crystal & system & functional & remark & distance from the moved O to the nearest Al (after relaxation) [Å] \\
\hline
(001)-oriented polar orthorhombic ZrO2 film (space group Pca2_1) between two short-circuited IrAl(110) electrodes & 8 cation planes thick, CsCl-type IrAl strained to fit the film, abrupt single-domain model, polarization counted from cubic fluorite, polarized from bottom to top, with one O moved from the film's outermost layer into the electrode at the bottom interface, one per 80 Å², neutral cell & r2SCAN+rVV10 & not checked against measurements; an electrode reconstructed & 1.76 \\